formula & functional & remark & result \\
\hline
Bi_1 on Au(100) & r2SCAN+rVV10 & this method missed its lab check on barriers & hopping barrier along the easiest diffusion direction 0.839 eV \\
Nb_1 on Al(111) & r2SCAN+rVV10 & this method missed its lab check on barriers; functionals disagree on its spin & hopping barrier along the easiest diffusion direction 0.149 eV; energy barrier for the exchange mechanism with a surface atom 0.693 eV \\
lone silicon adatom on monolayer WSe2 & HSE06//r2SCAN+rVV10 & the same calculation in r2SCAN+rVV10 missed its lab check on barriers; assumes that the spin changes freely along the path & hopping barrier along the easiest diffusion direction 0.390 eV \\
single ruthenium adatom on the (111) surface of iridium with quarter-monolayer chlorine coverage & PBEsol & not checked against measurements; the search for paths was incomplete; the adatom is metastable, as it's lower once it enters or rearranges the surface; it may sink or react before it hops; it has partly or wholly broken a bond of the surface; the added element's arrangement is assumed & hopping barrier along the easiest diffusion direction 0.452 eV \\
C_1 on Ru(10-10) & RPBE & the same calculation in r2SCAN+rVV10 missed its lab check on barriers; the slab's magnetism may be an artefact & hopping barrier along the easiest diffusion direction 0.684 eV \\
Sn/H/Si(100)-(2×1) (single Sn adatom, one H per dimer atom) & r2SCAN+rVV10 & this method missed its lab check on barriers; the search for paths was incomplete; a lower route may have been missed; assumes that the spin changes freely along the path & hopping barrier along the easiest diffusion direction 1.581 eV \\
a single Co adatom on Cu(100) with Co in a quarter of its top layer & PBEsol & not checked against measurements; a lower route may have been missed; a lower site may have been missed; the added element's arrangement is assumed & hopping barrier along the easiest diffusion direction 1.340 eV \\
a single Y adatom on Co(0001) & r2SCAN+rVV10 & this method missed its lab check on barriers & hopping barrier along the easiest diffusion direction 0.019 eV \\
a single Al adatom on Ti(0001) under 1.5% of biaxial compression & r2SCAN+rVV10 & not checked against measurements & hopping barrier along the easiest diffusion direction 0.086 eV \\